Calculated properties

| compound | symmetry | case | method | result | experimental value |
|---|---|---|---|---|---|
| AlSiCN | P3m1 | at 4 GPa | DD-PBE0 | calculated min. direct gap 5.685 eV | - |
| CdInGaTe2S2 | P1 | on the lattice of ZnInGaTe2S2 | PBE0 | calculated min. direct gap 2.517 eV | - |
| rhombohedral BaTiO₃ | - | [112̄0] axis strained by +1.5%, remaining dimensions unchanged | HSE06 | calculated min. direct gap 4.222 eV | unstrained BaTiO3 (tetragonal, P4mm): smallest direct gap 3.13 eV (single crystal, 298 K, from k^2 extrapolation, optical absorption edge) |
| cubic NaLiSeO₄ | F4̄3m | - | PBEsol | calculated min. direct gap 3.434 eV | - |
| rhombohedral ordered Rb₀.₈K₀.₂H | R3̄m | (0001)-plane biaxial strain: -3%, cell clamped out of plane | HSE06 | calculated min. direct gap 3.969 eV | - |
| Ca2LaBiO6 | C2/m | - | r2SCAN+D3(BJ)-ATM | calculated min. direct gap 2.354 eV | - |
| tetragonal ordered Sr₀.₈Ba₀.₂S | I4/mmm | constrained to the Sr₄PbS₅ lattice | DD-RSH-CAM | calculated min. direct gap 3.963 eV | - |
| monoclinic BaKAuF₆ | C2 | constrained to the BaAgAuF₆ lattice | r2SCAN+D3(BJ) | calculated min. direct gap 1.975 eV | - |
| trigonal ordered Mg₀.₅Cd₀.₅S₀.₅Te₀.₅ | P3m1 | [0001] axis strained by +1%, remaining dimensions unchanged | r2SCAN | calculated min. direct gap 1.113 eV | - |
| rhombohedral SrMgS₂O₈ | R3̄ | constrained to the BaMgS₂O₈ lattice | GW (G₀W₀@HSE06) | calculated min. direct gap 9.262 eV | - |
| TlGa2Al3As6 | P3m1 | - | HSE06 | calculated min. direct gap 0.793 eV; hole effective mass (harmonic mean over directions) 0.207 m0 | - |
| tetragonal Al₂GeTe | I4̄2d | under +0.75% shear between [100] and [001] | HSE06 | calculated min. direct gap 1.626 eV | - |
| rhombohedral ordered In₀.₂Ga₀.₂Al₀.₆As | R3m | - | HISS | calculated min. direct gap 1.637 eV | - |
| trigonal Sn₄TiS₄Se₆ | P3m1 | (0001)-plane biaxial strain: +2.25%, cell clamped out of plane | HISS | calculated min. direct gap 1.604 eV | - |
| rhombohedral ordered Hg₀.₂Zn₀.₈Te | R3m | - | HSE06 | calculated min. direct gap 1.279 eV | - |
| rhombohedral BaV₂As₂O₁₁ | R3̄m | constrained to the BaTa₂As₂O₁₁ lattice | DD-PBE0 | calculated min. direct gap 1.660 eV | - |